Calculated properties

At the DFT-HSE06 level, Al$_2$Ag$_3$Si$_3$BO$_{12}$ (Cc) shows a net spin moment of 0.0 μB per atom. At the DFT-r2SCAN level, Hf$_8$HgZn$_2$C$_6$Bi (Pmm2) shows a density of 12.19 g/cm³, an energy relative to the most stable decomposition products of 41 meV atom⁻¹, a cohesive energy of the solid of 6.47 eV atom⁻¹ and an electronic density of states at the Fermi level N(E$_F$) of 0.21 per eV per atom. According to DFT-r2SCAN, InNi$_2$Co$_{11}$ (P4/nmm) has a density of 8.77 g/cm³, an energy relative to the most stable decomposition products of 65 meV atom⁻¹, a cohesive energy of the solid of 4.52 eV atom⁻¹ and an electronic density of states at the Fermi level N(E$_F$) of 0.66 per eV per atom. According to RPBE, a (111) slab of SnIn$_2$Ru (P4$_2$/mnm) has a H adsorption energy (RPBE) of -0.33 eV, a S adsorption energy (RPBE) of -0.80 eV and a RPBE adsorption energy difference E$_{ads}$(H) − E$_{ads}$(S) of 0.46 eV. According to DFT-r2SCAN, Rh$_2$TlO$_4$ (R$\bar{3}$m) (no spin) has a mean atomic volume of 15 Å3/atom. According to RPBE, a (10$\bar{1}$) slab of IrPdO$_4$ (P2/m) has an O adsorption energy (RPBE) of 2.68 eV, a Cl adsorption energy (RPBE) of 0.55 eV and a RPBE adsorption energy difference E$_{ads}$(O) − E$_{ads}$(Cl) of 2.13 eV. At the DFT-r2SCAN level, YOs (Pm-3m) shows a density of 11.77 g/cm³, a cohesive energy of the solid of 6.12 eV atom⁻¹ and an electronic density of states at the Fermi level N(E$_F$) of 1.059 per eV per atom. At the r²SCAN+rVV10 level, the point defect $\mathrm{V_{S}}^{0}$ in Zr$_4$HfSc$_7$Ba$_4$AsS$_{23}$ (P1) shows a change in total supercell magnetisation on introducing a vacancy of 0.00 Bohr magnetons. According to DFT-HSE06, Na$_2$Si$_2$O$_5$ (sodium disilicate) (Pbcm) has a calculated band gap of 6.2 eV. According to DFT-r2SCAN, W$_6$Nb$_4$Ta$_{14}$GeS$_3$ (P4mm) has a mean atomic volume of 17 Å3/atom. According to DFT-r2SCAN, a (001) slab of B$_5$C$_2$N$_5$ (P2/c) has a valence band maximum below the vacuum level of 4.8 eV. At the r²SCAN+rVV10 level, Lu$_2$SeS$_2$ (Fddd) shows a shear modulus of 37 GPa and a Young's modulus of 92 GPa.